First-principles data

1T-Sc2CCl2 in P-3m1
functional: HISS
calculated bandgap: 2.02 eV

Ti3WCoAl5 in P4mm
functional: EAM (force field)
remark: doubtful: it relaxed to a cell whose proportions differ from the given one's by over 8%
lowest optical phonon frequency at Γ (imaginary shown as negative): 34.51 cm^-1

Zn2BeMgSe4 in #42
functional: r2SCAN
calculated bandgap: 2.71 eV

NaBrF2 in #166
functional: PBE0
calculated E_g (direct): 4.027 eV